DFT results

- Mg4HfN4 in P-1: r²SCAN E$_f$ -1.15 eV atom⁻¹
- cubic Mg$_4$B$_6$O$_{13}$ in I$\bar{4}$3m: r²SCAN cell volume per atom 9.1 Å³/atom
- PbS2 in Pa-3: HSE06 with spin-orbit coupling calculated E$_{gap}$ 1.00 eV
- Ag2TiO3 in P63cm: r²SCAN+U E$_f$ -1.75 eV atom⁻¹
- triclinic Be$_3$SiO$_5$ in P$\bar{1}$: HSE calculated E$_{gap}$ 7.60 eV
- tetragonal Bi$_2$Ti$_2$O$_7$ (bismuth pyrotitanate) in I$\bar{4}$2d: r²SCAN with the gap of HSE06, with independent particles 248 nm k value of the film 1.64, real part of the film's complex refractive index at 248 nm 3.07
- orthorhombic Pb$_3$Bi$_2$Te$_6$ in Cmcm: r²SCAN+rVV10 D$_{calc}$ 7.92 g cm⁻³, formation energy ΔE$_{cp}$ relative to the most competing phases 39 meV per atom, energy of cohesion 3.03 eV atom⁻¹
- Ag2CdP8 in P21/c, temperature: 300, bands: hse06, carriers: holes, doping: 19: AMSET without the carriers' screening of phonons (r²SCAN's bands fitted to HSE06's, with spin-orbit coupling) hole mobility at 300 K (AMSET) 120 cm²/Vs, hole drift mobility along the second-best axis at T = 300 K from AMSET 147 cm²/Vs, Fröhlich scattering fraction for holes in the impurity-free crystal at 300 K 98 %, polar optical phonon scattering rate of holes in the pure crystal at 300 K 42.2 per ps, μ$_h$ (p = 10¹⁹ cm⁻³, 300 K, AMSET) 93 cm²/Vs, p-type conductivity at p = 10¹⁹ cm⁻³ and 300 K (AMSET) 149 S/cm